Calculated properties

Formula & System & Functional & Remark & Smallest-magnitude principal component of the molybdenum-95 hyperfine interaction [MHz] & ⁹⁵Mo principal hyperfine coupling constant of intermediate magnitude [MHz] & ⁹⁵Mo principal hyperfine coupling constant of largest magnitude [MHz] & Core-polarisation component of the molybdenum-95 isotropic hyperfine interaction [MHz] \\
\hline
β-silicon carbide & molybdenum incorporated on the silicon sublattice, 3C polytype, charge 0, spin 1, about Td symmetry, nucleus: Mo with 4 C at 2.03 Å, part of the defect and with the most spin & HSE06 & transition-metal guests' couplings missed their lab check; the orbital term is left out, and may be large & 55.2 & 55.2 & 55.2 & 15.0 \\